Within transition-state theory on RPBE with PBEsol's prefactor, one Co atom adsorbed on two Ru monolayers grown pseudomorphically on Cu(111) (remark: not checked against measurements; the adatom is partly embedded, or the surface buckles under it; probably depends on the cell's size; the added element's arrangement is assumed; the prefactor is assumed, and may be tenfold off) is found to have a rate per path of exchange with a surface atom (25 °C) of 8.1e-12 s⁻¹, a rate per path of exchange with a surface atom (100 °C) of 4.5e-07 s⁻¹, a rate per path of exchange with a surface atom (250 °C) of 0.11 s⁻¹ and a rate per path of exchange with a surface atom (400 °C) of 110 s⁻¹.